{"formula": "cinnabar-type HgO", "case": "biaxially strained by -0.75% in the (10-10) plane", "xc": "r2SCAN+D4", "electron effective mass [m0]": 1.78}
{"formula": "CaPbY4O8", "sg": "F-43m, cubic", "xc": "MS2", "electron effective mass [m0]": 0.68}